{"formula": "CdZnSeTe", "sg": "Pmm2", "case": "+3% biaxial strain in the (001) plane", "xc": "r2SCAN meta-GGA", "longest Cd bond length in the first coordination shell [Å]": 2.814, "perpendicular strain ε⊥ along the (001) normal [%]": -3.861}